Q: What does GGA-PBEsol give for Si2CGe in P3m1 (at 8 GPa)?
A: The average DOS within approximately ±0.4 eV of the Fermi level is 0.269 states/eV per atom.